Q: What does r2SCAN meta-GGA give for orthorhombic SrCoN3 (Cmcm, orthorhombic)?
A: The orbital-resolved DOS at E_F for Sr 4d (eV⁻¹ per Sr atom) is 0.053, the orbital-resolved DOS at E_F for Co 3d (eV⁻¹ per Co atom) is 0.35 and the orbital-resolved DOS at E_F for N 2p (eV⁻¹ per N atom) is 0.13.

Task: estimate the r2SCAN meta-GGA result for orthorhombic Ru5RhAl6 (Cmmm, orthorhombic).
Answer: orbital-resolved DOS at E_F for Ru 4d (eV⁻¹ per Ru atom) 1.29, orbital-resolved DOS at E_F for Rh 4d (eV⁻¹ per Rh atom) 0.47 and orbital-resolved DOS at E_F for Al 3p (eV⁻¹ per Al atom) 0.15

Task: estimate the r2SCAN meta-GGA result for orthorhombic V6WRu (Amm2, orthorhombic).
Answer: orbital-resolved DOS at E_F for V 3d (eV⁻¹ per V atom) 1.06, orbital-resolved DOS at E_F for W 5d (eV⁻¹ per W atom) 0.44 and orbital-resolved DOS at E_F for Ru 4d (eV⁻¹ per Ru atom) 0.31

Task: estimate the r2SCAN meta-GGA result for rhombohedral VCo4Ge2 (R-3m, rhombohedral).
Answer: orbital-resolved DOS at E_F for V 3d (eV⁻¹ per V atom) 0.68, orbital-resolved DOS at E_F for Co 3d (eV⁻¹ per Co atom) 0.54, orbital-resolved DOS at E_F for Ge 4s (eV⁻¹ per Ge atom) 0.017 and orbital-resolved DOS at E_F for Ge 4p (eV⁻¹ per Ge atom) 0.18

Task: estimate the r2SCAN meta-GGA result for monoclinic Ni3SnTe5 (P2/m, monoclinic).
Answer: orbital-resolved DOS at E_F for Ni 3d (eV⁻¹ per Ni atom) 0.63, orbital-resolved DOS at E_F for Sn 5s (eV⁻¹ per Sn atom) 0.12, orbital-resolved DOS at E_F for Sn 5p (eV⁻¹ per Sn atom) 0.25, orbital-resolved DOS at E_F for Te 5s (eV⁻¹ per Te atom) 0.040 and orbital-resolved DOS at E_F for Te 5p (eV⁻¹ per Te atom) 0.45

Q: What does r²SCAN+rVV10 give for Ta2NiS5 (Cmcm)?
A: The orbital-resolved DOS at E_F for Ni 3d (eV⁻¹ per Ni atom) is 0.14, the orbital-resolved DOS at E_F for Ta 5d (eV⁻¹ per Ta atom) is 0.21 and the orbital-resolved DOS at E_F for S 3p (eV⁻¹ per S atom) is 0.042.

Task: estimate the r2SCAN meta-GGA result for Ni2TiSn (P63/mmc).
Answer: orbital-resolved DOS at E_F for Ni 3d (eV⁻¹ per Ni atom) 0.70, orbital-resolved DOS at E_F for Ti 3d (eV⁻¹ per Ti atom) 1.28, orbital-resolved DOS at E_F for Sn 5s (eV⁻¹ per Sn atom) 0.011 and orbital-resolved DOS at E_F for Sn 5p (eV⁻¹ per Sn atom) 0.36

Q: What does r2SCAN meta-GGA give for tetragonal LaYIr2B2N2 (P4mm, tetragonal)?
A: The orbital-resolved DOS at E_F for La 5d (eV⁻¹ per La atom) is 0.18, the orbital-resolved DOS at E_F for La 4f (eV⁻¹ per La atom) is 0.027, the orbital-resolved DOS at E_F for Y 4d (eV⁻¹ per Y atom) is 0.21, the orbital-resolved DOS at E_F for Ir 5d (eV⁻¹ per Ir atom) is 0.31, the orbital-resolved DOS at E_F for B 2p (eV⁻¹ per B atom) is 0.16 and the orbital-resolved DOS at E_F for N 2p (eV⁻¹ per N atom) is 0.067.